Simulation summary

## bare Si(100) p(2×2) surface with tilted dimers, Si atom (bonded to 2 Cl, and to 2 Si of the surface) of intact adsorbed SiCl2, θ = 0.85 nm⁻²
r2SCAN+rVV10 results
remark: at best metastable, as a reacted form is lower
Si-Cl bond distance: 2.05 Å
shortest bond length Si-Si (to the surface): 2.31 Å
longest bond length Si-Si (to the surface): 2.32 Å
Δz above the uppermost heavy atom of the adsorbate-free surface: 1.6 Å